In the lab, LiGaO2 (orthorhombic, Pna21) shows a band gap of 5.6 eV. According to HSE06 hybrid DFT, LiGaO2 in I-42d has a computed maximum bandgap in the neighbourhood of the Fermi energy of 5.078 eV and a computed E_LUMO − E_HOMO of 5.078 eV.

At the DD-RSH-CAM level, Y2ScInN4 in Pmm2 shows a computed maximum bandgap in the neighbourhood of the Fermi energy of 2.010 eV and a computed E_LUMO − E_HOMO of 2.010 eV.

At the r²SCAN+rVV10 level, substitutional platinum on the iron site in rhombohedral BiFeO3 (1 out of 8) shows a computed maximum bandgap in the neighbourhood of the Fermi energy of 1.148 eV and a computed E_LUMO − E_HOMO of 0.000 eV.

At the r2SCAN meta-GGA level, substitutional tellurium on the bismuth site (site 1 of 2) in NaScBi2O6 in R3 (7.14% Te-doped) shows a computed maximum bandgap in the neighbourhood of the Fermi energy of 1.040 eV and a computed E_LUMO − E_HOMO of 0.000 eV.

In the lab, undoped Ca2SnO4 (Pbam) shows a band gap of 5.05 eV. At the DFT-LDA level, substitutional lead on the tin site in Ca2SnO4 in Imma (1 out of 4) shows a computed maximum bandgap in the neighbourhood of the Fermi energy of 1.687 eV and a computed E_LUMO − E_HOMO of 1.687 eV.

At the HSE06 hybrid DFT level, BeCdGe2As4 in I-4 shows a computed maximum bandgap in the neighbourhood of the Fermi energy of 1.042 eV and a computed E_LUMO − E_HOMO of 1.042 eV.

At the r2SCAN meta-GGA level, substitutional bromine on the astatine site (2-fold site) in a sheet of LaAt3 (1 out of 24) shows a computed maximum bandgap in the neighbourhood of the Fermi energy of 2.223 eV and a computed E_LUMO − E_HOMO of 2.223 eV.

At the evGW0@PBEsol level, InGaAlSb3 in Cm shows a computed maximum bandgap in the neighbourhood of the Fermi energy of 0.904 eV and a computed E_LUMO − E_HOMO of 0.904 eV.

At the LC-ωPBE level, a neutral chlorine vacancy defect (next to 2 Mg and 1 V) in MgV2Cl6 in C2/m (supercell size: 27 atoms) (remark: not the ground state) shows a computed maximum bandgap in the neighbourhood of the Fermi energy of 7.056 eV, a computed E_LUMO − E_HOMO of 7.056 eV, a total magnetization of the cell of 19 Bohr magnetons and a maximum atom-resolved spin moment of 2.858 Bohr magnetons.

At the GW (G0W0@r²SCAN) level, Ca2ZnO3 in Cmc21 shows a computed maximum bandgap in the neighbourhood of the Fermi energy of 4.165 eV and a computed E_LUMO − E_HOMO of 4.165 eV.

At the r²SCAN0 level, substitutional aluminum on the zinc site (site 1 of 3) in Mg3Zn3S4Se2 in Cm (11.1% Al-doped) shows a computed maximum bandgap in the neighbourhood of the Fermi energy of 3.446 eV and a maximum atom-resolved spin moment of 0.038 Bohr magnetons.

In the lab, undoped SiO2 (amorphous, fused silica) shows a band gap of 8.9 eV. At the B1WC level, substitutional gallium on the silicon site (site 1 of 2) in SiO2 in Ibam (1 out of 18) shows a computed maximum bandgap in the neighbourhood of the Fermi energy of 6.192 eV, a computed E_LUMO − E_HOMO of 0.657 eV, a total magnetization of the cell of 1 Bohr magnetons and a maximum atom-resolved spin moment of 0.171 Bohr magnetons.

According to PBEsol+SOC, InGa3Al2N6 in P31m has a computed maximum bandgap in the neighbourhood of the Fermi energy of 2.079 eV and a computed E_LUMO − E_HOMO of 2.079 eV.

According to GGA-PBEsol, a neutral indium vacancy defect in InAl2BN4 in P-42m (supercell size: 32 atoms) (remark: doubtful) has a computed maximum bandgap in the neighbourhood of the Fermi energy of 1.406 eV.

At the r²SCANh level, In3Ga4P5As2 in R3m shows a computed maximum bandgap in the neighbourhood of the Fermi energy of 1.203 eV and a computed E_LUMO − E_HOMO of 1.203 eV.

At the GGA-PBEsol level, Cs2NaVF6 in R-3m shows a computed maximum bandgap in the neighbourhood of the Fermi energy of 4.460 eV and a computed E_LUMO − E_HOMO of 0.000 eV.

At the r²SCAN50 level, substitutional mercury on the gold site in CsAuNH3 in C2/c (1 out of 8) (remark: doubtful) shows a computed maximum bandgap in the neighbourhood of the Fermi energy of 0.450 eV, a total magnetization of the cell of 0.500 Bohr magnetons and a maximum atom-resolved spin moment of 0.018 Bohr magnetons.

At the HISS level, Ba2MgB2O6 in R-3m shows a computed maximum bandgap in the neighbourhood of the Fermi energy of 7.647 eV and a computed E_LUMO − E_HOMO of 7.647 eV.

According to M06-SX, Ga15Al9Se12PS11 in P31m has a computed maximum bandgap in the neighbourhood of the Fermi energy of 0.784 eV, a computed E_LUMO − E_HOMO of 0.152 eV and a maximum atom-resolved spin moment of 0.181 Bohr magnetons.

According to r2SCAN meta-GGA, substitutional germanium on the gallium site (site 1 of 3) in Ga5AlN6 in Pmm2 (1 out of 20) has a computed maximum bandgap in the neighbourhood of the Fermi energy of 2.434 eV and a computed E_LUMO − E_HOMO of 0.000 eV.

According to HSE06 hybrid DFT, Sr3Al2Hf3O12 in R3 has a computed maximum bandgap in the neighbourhood of the Fermi energy of 5.806 eV and a computed E_LUMO − E_HOMO of 5.806 eV.

According to HSE06 hybrid DFT, substitutional niobium on the germanium site in ilmenite-type ZnGeO3 in R-3 (1 out of 8) has a computed maximum bandgap in the neighbourhood of the Fermi energy of 3.537 eV, a computed E_LUMO − E_HOMO of 0.828 eV, a total magnetization of the cell of 1 Bohr magnetons and a maximum atom-resolved spin moment of 0.541 Bohr magnetons.

According to r²SCAN+D4, a neutral Ga vacancy in Li2TlGaSe4 in I-4 (64-atom cell) (remark: doubtful) has a computed maximum bandgap in the neighbourhood of the Fermi energy of 0.579 eV.

According to GGA-PBEsol, a neutral zinc vacancy defect (site 7 of 7) in ordered Cd0.125Zn0.875S0.75Se0.25 in P1 (supercell size: 32 atoms) has a computed maximum bandgap in the neighbourhood of the Fermi energy of 1.686 eV and a computed E_LUMO − E_HOMO of 0.000 eV.